First-principles data

- wz-CoO(0001) with 5.7 bridging OH nm⁻², as a model of the native oxide on cobalt, reaction [C5H7O2]* + Ru(tmm)(CO)3 → [C5H7O2]Ru(tmm)(CO)2* + CO (Ru(tmm)(CO)3 = tricarbonyl(trimethylenemethane)ruthenium) at a full inhibitor layer of acetylacetone (enol) (bound by Hacac + OH* → C5H7O2* + H2O; 2.8 per nm²), less one molecule per cell,, surface cell area 1.40 nm²: r2SCAN+rVV10 (remark: not checked against measurements; a higher saddle may lie on the way) E$_{TS}$ relative to the separated reactants 2.10 eV, activation energy E$_a$ referenced to the adsorbed state 2.80 eV
- Lu-doped In$_2$O$_3$ (Ia-3, 9.5×10²⁰ cm⁻³, 3.12% of In sites substituted), periodically repeated neutral dopants, site with 6 O neighbors and point symmetry 2, r2SCAN lattice constants of the pristine host, no SOC: HSE06 on r2SCAN geometries (remark: this method missed its lab check; another form is close in energy, and other methods may prefer it) calculated shift in bandgap energy from the undoped to the doped crystal (host-like band edges) 0.094 eV
- cubic Si (silicon) [Fd-3m, No. 227], stretched along [100] with all other stress components relaxed to a constant 2 GPa hydrostatic tension, stress and strain in excess of their hydrostatic values: r2SCAN ρv² of the slowest elastic wave at 25% elongation 11.5 GPa
- a-HfO$_2$ slab with 6.7 surface OH per nm², reaction O-H* + HfCl4 → O-HfCl3* + HCl at a full inhibitor layer of butanethiol (bound by BuSH + OH* → C4H9S* + H2O; 3.3 per nm²), 1.19 nm² periodic slab, gas held at 10 Pa: transition-state theory on HSE06-D3(BJ)//r2SCAN+rVV10 (remark: not checked against measurements; from a constrained structure, not a true saddle; one patch of a glass that a learned potential made; with estimated vibrations) Arrhenius activation energy E$_a$ with the adsorbed state as initial state, T = 250 °C 0.77 eV, log10(k/s⁻¹) from the adsorbed state at 250 °C 5.7, log10 of the reactive sticking coefficient at 250 °C 0.0
- interstitial F in the subsurface of Al/Rh-terminated RhAl(110), energetically most favourable site 2.15–4.3 Å into the slab, at 1.3 F atoms per square nanometre: rev-vdW-DF2 (remark: this method missed its lab check on pure metals; reference state: has an imaginary mode, so a lower structure may lie near) ΔE vs. F(ads) 4.52 eV
- wurtzite AlN doped with 8.33% Ga on the cation sites, unstressed, one Al$_{44}$Ga$_4$N$_{48}$ SQS, +P to −P along the lowest unconstrained path located, 48 f.u. switched: LDA (remark: not checked against measurements) barrier height for polarization switching 95.9 meV per formula unit
- gas-phase reaction Ru(C2H5)Cp(CO)2 + Si(OH)(OSiH3)3 → RuCp(OH)(CO)2 + Si(OSiH3)3(CH2CH3), second reactant: a molecular model of a lone silanol; surface modeled: silica: PBE0-D3(BJ)//ωB97X-D3(BJ) (remark: not checked against measurements) 298 K reaction enthalpy 129.2 kJ mol⁻¹
- initially bare bixbyite Y2O3(111), after adsorbing 9.3 HCl per nm², 1.94 nm² cell: rev-vdW-DF2//r2SCAN+rVV10 (remark: a rebuilt layer, which a real surface needn't reach) E$_{vac}$(modified) − E$_{vac}$(unmodified), each relative to the potential deep in the slab 1.76 eV
- bare InP(110) with adsorbed AlMe2Cl, intact molecule, surface coverage 0.68 nm^-2: r2SCAN+rVV10 Q$_{Bader}$(adsorbate), net 0.05 e, vacuum energy level shift on adsorption 0.07 eV
- hexagonal Ti$_3$SiC$_2$ (titanium silicon carbide) [P6$_3$/mmc, No. 194], diffusion of interstitial Cu: r2SCAN Bader charge on Cu at the saddle point -0.88 e, local magnetic moment on Cu in the transition state 0.0 μB, transition-state relaxation volume 9.6 Å^3, shortest Cu–Si separation in the transition-state geometry 2.16 Å, shortest Cu–Ti separation in the transition-state geometry 2.44 Å
- post-abstraction complex for WF$_6$ + SiH$_3$ → WF$_5$ + SiH$_3$F (gas phase), doublet spin state: ωB97M-V//ωB97X-D3(BJ) (remark: not checked against measurements; strong spin-orbit coupling is left out) relative enthalpy ΔH at 298 K (isolated reactants taken as zero) -199.4 kJ mol⁻¹
- the second intermediate in the aqueous cleavage of the Si-N bond of Si(NHSiH3)2(NH2)-NH2 (a cluster model of silicon nitride) by HF, 3 further explicit waters, etchant at 1 mol/L, associative path; at this point: adduct: ωB97M-V/SMD//B3LYP-D4 WBI of the Si–N bond to the leaving group 0.43, partial charge on the central Si from IAO population analysis 1.76 e, IAO atomic charge on the departing N atom -0.78 e, Si-F WBO (newly formed bond) 0.45
- Si$_{32}$C$_{16}$O$_{48}$H$_{32}$ model of organosilicate glass (SiCOH) in which one bridge in four is CH$_2$, reaction Si-C + H2O → Si-OH + H-C of one molecule with one Si-C bond, single site chosen for a low-energy transition state: bond length 1.86 Å, Si under attack with 3 O and 1 C neighbors, departing C with 2 H and 2 Si neighbors and angles to the bond of 110°, 110° and 112°: rev-vdW-DF2 on r2SCAN+rVV10 geometries (remark: barely checked against measurements; the glass is a bond-switching model; probably about 0.2 eV too low, to judge by coupled cluster on molecules) transition-state energy relative to the gas-phase molecule and pristine glass 1.53 eV, activation energy E$_a$ from the lowest-energy pre-reaction state at the bond 2.03 eV
- O vacancy with added N near the amorphous Al$_2$O$_3$/amorphous InGaZn$_4$O$_7$ interface, at a depth of 2.2 Å in amorphous InGaZn$_4$O$_7$ from interface 1: r2SCAN (remark: one site in one model; a metastable level in HSE06; the glass itself may hold the carrier; includes a wider rearrangement of the stack; the same calculation in HSE06 missed its lab check) trap energy E$_T$ − E$_V$ for the +2/+1 transition, with respect to the a-InGaZn$_4$O$_7$ valence band 0.63 eV
- beta-Ga2O3 [C2/m], interstitial H, charge +1: r2SCAN (remark: such values missed their lab check) O 1s XPS binding energy shift from the pristine host (initial-state approximation, one atom 1.1 Å away from the defect center) 1.89 eV, O 1s XPS binding energy shift from the pristine host (initial-state approximation, one atom 1.4 Å away from the defect center) 1.13 eV, initial-state O 1s core-level binding-energy shift relative to the perfect crystal, averaged over 4 atoms 2.6 Å from the defect center 0.39 eV, initial-state O 1s core-level binding-energy shift relative to the perfect crystal, averaged over 2 atoms 3.3 Å from the defect center 0.37 eV, O 1s XPS binding energy shift from the pristine host (initial-state approximation, one atom 3.4 Å away from the defect center) 0.32 eV
- Ge(100)-(2×1), with one OH and one H on each dimer, and every OH on the same side of the row, band of the Ge-H stretch of GeH bonded to three Ge (one mode per cell) at the reacting site after the step O-H* + MoO2Cl2 → O-MoO2Cl* + HCl, 1.3 nm² cell: PBEsol (remark: not checked against measurements; the product may have lower forms) out-of-plane IR intensity per cell 1.8 km/mol
- N on Se's site beside N on Se's site across the layer in free-standing monolayer 2H-WSe2: r2SCAN+rVV10 with spin–orbit coupling (remark: such values missed their lab check) acceptor level (0/1-) above E$_v$ 0.75 eV, acceptor level (0/1-) below E$_c$ 0.66 eV, (0/-1) charge transition level relative to the vacuum level -4.34 eV, double acceptor level (1-/2-) above E$_v$ 1.24 eV, double acceptor level (1-/2-) below E$_c$ 0.17 eV, (-1/-2) charge transition level relative to the vacuum level -3.85 eV
- cubic CaF$_2$ (calcium fluoride) [Fm-3m, No. 225], point defect Si$_{\mathrm{F}}$: r2SCAN with HSE06 band edges highest stable charge state 5 e, lowest stable charge state q -3 e
- N$_2$O adsorbed on the bare (0001) facet of Co, intact molecule, surface coverage 1.19 nm^-2: r2SCAN+rVV10 (remark: at best metastable, as a reacted form is lower in r2SCAN+rVV10) energy cost of deforming the surface to its adsorbed geometry 0.48 eV, energy cost of distorting the adsorbate from its free geometry to its adsorbed geometry 4.27 eV, adsorbate-slab interaction energy, excluding deformation energies -5.66 eV, nonlocal correlation contribution to the adsorption energy (dispersion) -0.27 eV, change in zero-point energy upon adsorption -0.04 eV, highest normal-mode wavenumber of the adsorbate in the harmonic approximation 1135 cm-1
- cubic ZnTe (zinc telluride) [F-43m, No. 216], Li in an interstitial site at the intrinsic (111) stacking fault, q = +1: HSE06 on r2SCAN geometries (remark: not checked against measurements) minimum segregation energy over sites in the planar fault, for the side of the polar fault on which the defect has the lower energy, negative if bound to the fault -0.032 eV
- wurtzite AlN with Ca on 16.7% of the cation sites and Zr on 16.7% of the cation sites, (0001) film at +1% biaxial strain, one quasi-random Al32Ca8Zr8N48 cell, single domain: r2SCAN+rVV10 clamped-ion contribution to the piezoelectric constant e33 -0.48 C m⁻², e33 − e33^(0), with e33^(0) the clamped-ion term 2.49 C m⁻², frozen-ion elastic constant C33 354 GPa
- low-density amorphous InGaZnO$_4$ (5.24 g/cm³), O atom (bonded to 3 In and 1 Ga at 1.84 to 2.54 Å), defect-free quenched configuration #8: r2SCAN (remark: such values missed their lab check; a learned potential made the glass) oxygen-17 quadrupolar coupling C_Q -2.60 MHz, electric-field-gradient (EFG) asymmetry η 0.73
- gas-phase reaction Si(NHtBu)4 → Si(NHtBu)3 + NHtBu: a collision-limit estimate on PBE0-D3(BJ) (remark: not checked against measurements) upper-limit estimate of log10(k$_∞$ / s⁻¹) at T = 200 °C -24.0, upper-limit estimate of log10(k$_∞$ / s⁻¹) at T = 300 °C -16.1, upper-limit estimate of log10(k$_∞$ / s⁻¹) at T = 400 °C -10.6
- the 180° domain wall on (010) in polar orthorhombic (Pca21) Hf0.250Zr0.750O2, with the tetragonal pattern reversed and the polar layers in register, which is locally Pbca, one random arrangement of 168 sites: HSE06 on r2SCAN+rVV10 geometries (remark: not checked against measurements) domain wall formation energy (DWE) 3 mJ/m², mean barrier for the wall to move one step, held flat (with oxygen crossing the cation plane) 256 mJ/m²